transition-state theory on rev-vdW-DF2//r2SCAN+rVV10 predicts that RuO4 adsorbed on a full inhibitor layer of bis(dimethylamino)dimethylsilane (bound by SiMe2(NMe2)2 + H* → SiC4H12N* + C2H7N; 0.7 per nm²) on methylated amorphous SiO2 with 2.8 Si-CH3/nm² and 1.4 OH/nm² (model of SiOCH) (1.45 nm² cell) (remark: not checked against measurements; one patch of a glass that a learned potential made; the slab may have a lower form; with estimated vibrations) has an activation energy for molecular desorption from the Arrhenius equation at 250 °C of 0.29 eV, a decadic logarithm of the molecular desorption rate constant in s⁻¹ at 150 °C of 11.9, a decadic logarithm of the molecular desorption rate constant in s⁻¹ at 250 °C of 12.6 and a decadic logarithm of the molecular desorption rate constant in s⁻¹ at 350 °C of 13.0.
transition-state theory on HSE06-D3(BJ)//r2SCAN+rVV10 predicts that Mo(CO)6 adsorbed on β-Si3N4(0001) with 6.0 OH and 6.0 NH per nm² (1.50 nm² cell) (remark: not checked against measurements; the slab has a lower form) has an activation energy for molecular desorption from the Arrhenius equation at 250 °C of 0.55 eV, a decadic logarithm of the molecular desorption rate constant in s⁻¹ at 150 °C of 10.5, a decadic logarithm of the molecular desorption rate constant in s⁻¹ at 250 °C of 11.8 and a decadic logarithm of the molecular desorption rate constant in s⁻¹ at 350 °C of 12.6.
transition-state theory on rev-vdW-DF2//r2SCAN+rVV10 predicts that (ethylcyclopentadienyl)(pyrrolyl)ruthenium adsorbed on a full inhibitor layer of bis(dimethylamino)dimethylsilane (bound by SiMe2(NMe2)2 → SiC6H17N2* + ½ H2; 1.9 per nm²), less one molecule per cell, on bare Ru(0001) (1.57 nm² cell) (remark: not checked against measurements; with estimated vibrations) has an activation energy for molecular desorption from the Arrhenius equation at 250 °C of 1.33 eV, a decadic logarithm of the molecular desorption rate constant in s⁻¹ at 150 °C of 2.2, a decadic logarithm of the molecular desorption rate constant in s⁻¹ at 250 °C of 5.3 and a decadic logarithm of the molecular desorption rate constant in s⁻¹ at 350 °C of 7.3.
transition-state theory on optB88-vdW//r2SCAN+rVV10 gives (3-aminopropyl)triethoxysilane adsorbed on amorphous Al2O3 surface with an OH density of 7.2 nm⁻² (1.11 nm² cell) (remark: not checked against measurements; crowded by its periodic images; one patch of a glass that a learned potential made; the slab has a lower form) an activation energy for molecular desorption from the Arrhenius equation at 250 °C of 2.34 eV, a decadic logarithm of the molecular desorption rate constant in s⁻¹ at 150 °C of -6.7, a decadic logarithm of the molecular desorption rate constant in s⁻¹ at 250 °C of -1.3, a decadic logarithm of the molecular desorption rate constant in s⁻¹ at 350 °C of 2.3 and a decadic logarithm of the molecular desorption rate constant in s⁻¹ at 450 °C of 4.9.